First-principles data

| crystal | theory | energy from the start [eV] |
|---|---|---|
| Si: silicon with 2 Pt and 2 H added, structure 838d9c | PBEsol | -0.10 |